First-principles data

When a surface Al atom (bonded to 3 N, and to C of the adsorbate; level with the adsorbate-free surface's top heavy atom) beside intact adsorbed GaEt3 on pristine AlN(10-10) (θ = 1.08 nm⁻²) is calculated with r2SCAN ΔSCF on r2SCAN+rVV10 geometries (remark: its lab check passed, but had no case like this; its calibration, in a metal, may not carry over; at best metastable, as a reacted form is lower), the Al 2p3/2 binding energy (referenced to the vacuum level of the adsorbate-free surface, calibrated to one measured line) is 78.12 eV.

We ran PBEsol ΔSCF on r2SCAN+rVV10 geometries on an Al atom (bonded to 3 C, and to O of the surface) of intact adsorbed AlEt3 on β-Si3N4 (0001) facet functionalized with OH at 6.0/nm² and NH at 6.0/nm² (θ = 0.67 nm⁻²) (remark: its lab check passed, but had no case like this; the surface is metastable, as it has a lower form; its calibration, in a metal, may not carry over) and found that its Al 2p3/2 binding energy (referenced to the vacuum level of the adsorbate-free surface, calibrated to one measured line) is 77.43 eV.

We ran PBEsol ΔSCF on r2SCAN+rVV10 geometries on a surface Al atom (bonded to 5 O, and to F of the adsorbate; level with the adsorbate-free surface's top heavy atom) beside reacted HF (split into F (on Al) and H (on O)) on clean (1-102)-oriented α-Al2O3 surface (θ = 0.82 nm⁻²) (remark: its lab check passed, but had no case like this; its calibration, in a metal, may not carry over; other products may be lower) and found that its Al 2p3/2 binding energy (referenced to the vacuum level of the adsorbate-free surface, calibrated to one measured line) is 79.00 eV.

We ran r2SCAN ΔSCF on r2SCAN+rVV10 geometries on an Al atom (bonded to 3 C, and to O of the surface) of intact adsorbed AlMe3 on amorphous HfO2 with 6.7 F atoms/nm² (θ = 0.84 nm⁻²) (remark: its lab check passed, but had no case like this; one small patch, and a learned potential made the glass; the surface is metastable, as it has a lower form; its calibration, in a metal, may not carry over) and found that its Al 2p3/2 binding energy (referenced to the vacuum level of the adsorbate-free surface, calibrated to one measured line) is 78.27 eV.

We ran PBEsol ΔSCF on r2SCAN+rVV10 geometries on an Al atom (bonded to 3 C, and to F of the surface) of intact adsorbed AlMe3 on (2×1)-reconstructed Si(100) surface with each dimer atom capped by one F (θ = 0.85 nm⁻²) (remark: its lab check passed, but had no case like this; its calibration, in a metal, may not carry over; at best metastable, as a reacted form is lower) and found that its Al 2p3/2 binding energy (referenced to the vacuum level of the adsorbate-free surface, calibrated to one measured line) is 78.01 eV.